Simulation summary

According to mBEEF, orthorhombic IrCr2 (space group Cmcm, #63) ((001) biaxial strain, ε∥ = +3%, ε⊥ = 0) (remark: doubtful: the average over energy may be far from the value at the Fermi level itself, and can even change the other way) has a D(E) averaged from about 0.2 eV below to about 0.2 eV above EF of 1.056 states/eV per atom. According to r²SCAN, Ca2MoO4 (space group I4/mmm) (on the lattice of Sr2MoO4) has a D(E) averaged from about 0.2 eV below to about 0.2 eV above EF of 0.306 states/eV per atom. According to HSE12s, A15 PtMo3 (space group Pm-3n, #223) (under 10 GPa pressure) (remark: doubtful: the cells may be in different spin or electronic states, so their differences needn't come from the stated change) has a D(E) averaged from about 0.2 eV below to about 0.2 eV above EF of 0.647 states/eV per atom. At the r²SCAN level, SrMg2InGe (space group I4mm) (at 4.5 GPa) shows a D(E) averaged from about 0.2 eV below to about 0.2 eV above EF of 0.222 states/eV per atom.